DFT results

When orthorhombic Fe3NiIr2 (space group #65) is calculated with r²SCAN, the states at the Fermi level per eV per atom of its element (Fe 3d) is 0.46, the states at the Fermi level per eV per atom of its element (Ni 3d) is 0.48 and the states at the Fermi level per eV per atom of its element (Ir 5d) is 0.39.